DFT results

ωB97M-V/SMD//B3LYP-D4 run on aqueous-phase H2O2 oxidation of the SiH2(SiH3)-SiH3 cluster model of Si at its Si-Si bond, no supplementary explicit waters, 1 mol·L⁻¹ etchant, one-step oxidation pathway (remark: this method missed its lab check) finished: gas-phase electronic part of the Gibbs energy barrier at 25 °C = 173.8 kJ/mol, continuum solvation part of the Gibbs energy barrier at 25 °C = -60.0 kJ/mol, zero-point part of the Gibbs energy barrier at 25 °C = 5.9 kJ/mol, thermal enthalpy part of the Gibbs energy barrier at 25 °C = -0.1 kJ/mol, entropic (-TΔS) part of the Gibbs energy barrier at 25 °C = 38.6 kJ/mol
ωB97M-V/SMD//B3LYP-D4 run on V–O bond cleavage in VO(OH)2-OVO(OH)2 (a cluster model of V2O5) by HCl in aqueous solution, with 3 extra waters treated explicitly, 1 mol L⁻¹ preassembled etchant, metal first coordinates the incoming group (remark: this method missed its lab check; the metal has fewer neighbors than in many solids, so may react far more easily than its film; the metal may hold too few waters; ωB97M-V's barriers on metals are below measured ones; forms with a further bridge, which can be much lower, were left out) finished: gas-phase electronic part of the Gibbs energy barrier at 25 °C = -90.2 kJ/mol, continuum solvation part of the Gibbs energy barrier at 25 °C = 67.5 kJ/mol, zero-point part of the Gibbs energy barrier at 25 °C = 12.0 kJ/mol, thermal enthalpy part of the Gibbs energy barrier at 25 °C = -1.5 kJ/mol, entropic (-TΔS) part of the Gibbs energy barrier at 25 °C = 59.9 kJ/mol
ωB97M-V/SMD//B3LYP-D4 run on aqueous cleavage of the B-O bond of BF2-OSi(OH)3 (a cluster model of borosilicate glass) by F⁻ with NH4⁺, associative mechanism, 3 additional explicit waters, preformed etchant complex at 1 mol/L (remark: this method missed its lab check) finished: gas-phase electronic part of the Gibbs energy barrier at 25 °C = 82.1 kJ/mol, continuum solvation part of the Gibbs energy barrier at 25 °C = 30.2 kJ/mol, zero-point part of the Gibbs energy barrier at 25 °C = -5.1 kJ/mol, thermal enthalpy part of the Gibbs energy barrier at 25 °C = -1.8 kJ/mol, entropic (-TΔS) part of the Gibbs energy barrier at 25 °C = 2.0 kJ/mol
ωB97M-V/SMD//B3LYP-D4 run on the aqueous cleavage of the Si-N bond of Si(NHSiH3)2(NH2)-NHSiH3 (a cluster model of silicon nitride) by water (helped by H3PO4), 3 further explicit waters, etchant at 1 mol/L, associative path (remark: this method missed its lab check; another of the molecules may react from a side branch more easily; ωB97M-V's Si-N barriers are far below those from measured etch rates) finished: gas-phase electronic part of the Gibbs energy barrier at 25 °C = 62.7 kJ/mol, continuum solvation part of the Gibbs energy barrier at 25 °C = -41.9 kJ/mol, zero-point part of the Gibbs energy barrier at 25 °C = 6.4 kJ/mol, thermal enthalpy part of the Gibbs energy barrier at 25 °C = -3.5 kJ/mol, entropic (-TΔS) part of the Gibbs energy barrier at 25 °C = 9.3 kJ/mol
ωB97M-V/SMD//B3LYP-D4 run on rupture of the Hf–N linkage of Hf(OH)3-NHHf(OH)3, a molecular model of the oxidised hafnium nitride surface, by the F⁻ anion in aqueous medium, 3 extra explicit H2O, [etchant] = 1 M, incoming ligand coordinates to the metal first (remark: this method missed its lab check; the metal has fewer neighbors than in many solids, so may react far more easily than its film; the metal may hold too few waters; ωB97M-V's barriers on metals are below measured ones; forms with a further bridge, which can be much lower, were left out) finished: gas-phase electronic part of the Gibbs energy barrier at 25 °C = 64.0 kJ/mol, continuum solvation part of the Gibbs energy barrier at 25 °C = 1.5 kJ/mol, zero-point part of the Gibbs energy barrier at 25 °C = -2.6 kJ/mol, thermal enthalpy part of the Gibbs energy barrier at 25 °C = -0.2 kJ/mol, entropic (-TΔS) part of the Gibbs energy barrier at 25 °C = -0.4 kJ/mol
ωB97M-V/SMD//B3LYP-D4 run on the aqueous cleavage of the Si-Cl bond of Si(OSiH3)3-Cl (a cluster model of SiO2 with leftover Cl) by F⁻, 3 further explicit waters, etchant at 1 mol/L, associative path (remark: this method missed its lab check) finished: gas-phase electronic part of the Gibbs energy barrier at 25 °C = -123.2 kJ/mol, continuum solvation part of the Gibbs energy barrier at 25 °C = 72.5 kJ/mol, zero-point part of the Gibbs energy barrier at 25 °C = 16.5 kJ/mol, thermal enthalpy part of the Gibbs energy barrier at 25 °C = -6.5 kJ/mol, entropic (-TΔS) part of the Gibbs energy barrier at 25 °C = 76.7 kJ/mol
ωB97M-V/SMD//B3LYP-D4 run on the aqueous cleavage of the Cd-S bond of Cd(OH)(H2O)2-SH (a cluster model of CdS) by water, 3 further explicit waters, in pure water, hydrolysis (remark: this method missed its lab check; the metal has fewer neighbors than in many solids, so may react far more easily than its film; the metal may hold too few waters; ωB97M-V's barriers on metals are below measured ones) finished: gas-phase electronic part of the Gibbs energy barrier at 25 °C = 110.8 kJ/mol, continuum solvation part of the Gibbs energy barrier at 25 °C = -39.0 kJ/mol, zero-point part of the Gibbs energy barrier at 25 °C = -7.1 kJ/mol, thermal enthalpy part of the Gibbs energy barrier at 25 °C = 0.0 kJ/mol, entropic (-TΔS) part of the Gibbs energy barrier at 25 °C = -1.3 kJ/mol
ωB97M-V/SMD//B3LYP-D4 run on water-induced Ge–Si bond scission in aqueous Ge(OH)F2-SiH3 (a molecular model of SiGe), +3 explicit H2O, pure H2O, associative (remark: this method missed its lab check; ωB97M-V's barriers for Ge and SiGe are far above those from measured etch rates) finished: gas-phase electronic part of the Gibbs energy barrier at 25 °C = 127.7 kJ/mol, continuum solvation part of the Gibbs energy barrier at 25 °C = 20.5 kJ/mol, zero-point part of the Gibbs energy barrier at 25 °C = -2.1 kJ/mol, thermal enthalpy part of the Gibbs energy barrier at 25 °C = -2.6 kJ/mol, entropic (-TΔS) part of the Gibbs energy barrier at 25 °C = 51.0 kJ/mol
ωB97M-V/SMD//B3LYP-D4 run on Zr–O bond scission in Zr(OH)3-OZr(OH)3, a molecular model of ZrO2, via acidic hydrolysis with H3O⁺ in water, +1 explicit H2O, [etchant] = 1 M, hydrolytic route (remark: this method missed its lab check; a structure keeps a stray imaginary mode; the metal has fewer neighbors than in many solids, so may react far more easily than its film; the metal may hold too few waters; with so few waters the barrier may be far off; ωB97M-V's barriers on metals are below measured ones; forms with a further bridge, which can be much lower, were left out) finished: gas-phase electronic part of the Gibbs energy barrier at 25 °C = 65.4 kJ/mol, continuum solvation part of the Gibbs energy barrier at 25 °C = -6.9 kJ/mol, zero-point part of the Gibbs energy barrier at 25 °C = -5.7 kJ/mol, thermal enthalpy part of the Gibbs energy barrier at 25 °C = -2.6 kJ/mol, entropic (-TΔS) part of the Gibbs energy barrier at 25 °C = 4.5 kJ/mol
ωB97M-V/SMD//B3LYP-D4 run on aqueous oxidation of the Si-Si bond of Si(BH3⁻)(SiH3)(OH)-SiH3 (a cluster model of silicon with boron) by peracetic acid, oxidation by a one-step mechanism, 1 mol dm⁻³ etchant, 3 explicit water molecules added (remark: this method missed its lab check) finished: gas-phase electronic part of the Gibbs energy barrier at 25 °C = 15.3 kJ/mol, continuum solvation part of the Gibbs energy barrier at 25 °C = 24.6 kJ/mol, zero-point part of the Gibbs energy barrier at 25 °C = 2.0 kJ/mol
ωB97M-V/SMD//B3LYP-D4 run on breaking of the Y-O bond of Y(OH)2(H2O)-OSi(OH)3 by water in aqueous solution (a model cluster for yttrium silicate), extra explicit H2O: 3, medium: pure water, reaction: hydrolysis (remark: this method missed its lab check; the metal has fewer neighbors than in many solids, so may react far more easily than its film; the metal may hold too few waters; ωB97M-V's barriers on metals are below measured ones; forms with a further bridge, which can be much lower, were left out) finished: gas-phase electronic part of the Gibbs energy barrier at 25 °C = 80.7 kJ/mol, continuum solvation part of the Gibbs energy barrier at 25 °C = -49.6 kJ/mol, zero-point part of the Gibbs energy barrier at 25 °C = -3.6 kJ/mol, thermal enthalpy part of the Gibbs energy barrier at 25 °C = -1.9 kJ/mol, entropic (-TΔS) part of the Gibbs energy barrier at 25 °C = 5.2 kJ/mol
ωB97M-V/SMD//B3LYP-D4 run on aqueous HF2⁻-induced Ge–Ge bond cleavage in Ge(OGeH3)2(GeH3)–GeH3, a cluster model for germanium beneath its native oxide, with 3 extra water molecules treated explicitly, 1 mol L⁻¹ etchant, direct pathway involving no adduct (remark: this method missed its lab check; ωB97M-V's barriers for Ge and SiGe are far above those from measured etch rates) finished: gas-phase electronic part of the Gibbs energy barrier at 25 °C = -2.8 kJ/mol, continuum solvation part of the Gibbs energy barrier at 25 °C = 58.6 kJ/mol, zero-point part of the Gibbs energy barrier at 25 °C = 1.6 kJ/mol, thermal enthalpy part of the Gibbs energy barrier at 25 °C = -1.2 kJ/mol, entropic (-TΔS) part of the Gibbs energy barrier at 25 °C = 58.6 kJ/mol
ωB97M-V/SMD//B3LYP-D4 run on water-induced Si–Ge bond scission in aqueous Si(OH)3-Ge(SiH3)3 (a molecular model of SiGe), +3 explicit H2O, pure H2O, associative (remark: this method missed its lab check; ωB97M-V's barriers for Ge and SiGe are far above those from measured etch rates) finished: gas-phase electronic part of the Gibbs energy barrier at 25 °C = -5.2 kJ/mol, continuum solvation part of the Gibbs energy barrier at 25 °C = 12.1 kJ/mol, zero-point part of the Gibbs energy barrier at 25 °C = 6.3 kJ/mol, thermal enthalpy part of the Gibbs energy barrier at 25 °C = -5.3 kJ/mol, entropic (-TΔS) part of the Gibbs energy barrier at 25 °C = 56.7 kJ/mol
ωB97M-V/SMD//B3LYP-D4 run on the aqueous cleavage of the Si-C bond of SiF3-CH2CH2SiH3 (a cluster model of SiC or SiCO) by HF, 3 further explicit waters, etchant at 1 mol/L, associative path (remark: this method missed its lab check) finished: gas-phase electronic part of the Gibbs energy barrier at 25 °C = 119.5 kJ/mol, continuum solvation part of the Gibbs energy barrier at 25 °C = -33.3 kJ/mol, zero-point part of the Gibbs energy barrier at 25 °C = -1.3 kJ/mol, thermal enthalpy part of the Gibbs energy barrier at 25 °C = 0.2 kJ/mol, entropic (-TΔS) part of the Gibbs energy barrier at 25 °C = 51.4 kJ/mol
ωB97M-V/SMD//B3LYP-D4 run on aqueous oxidation of the Si-Si bond of SiH(OH)-SiH2 in the ring SiH(OH)(SiH2)5 (a cluster model of amorphous silicon) by HO2⁻, extra explicit H2O: 3, etchant: 1 mol/L, reaction type: multistep oxidation (remark: this method missed its lab check) finished: gas-phase electronic part of the Gibbs energy barrier at 25 °C = 26.2 kJ/mol, continuum solvation part of the Gibbs energy barrier at 25 °C = 4.5 kJ/mol, zero-point part of the Gibbs energy barrier at 25 °C = -2.0 kJ/mol, thermal enthalpy part of the Gibbs energy barrier at 25 °C = -0.7 kJ/mol, entropic (-TΔS) part of the Gibbs energy barrier at 25 °C = 3.0 kJ/mol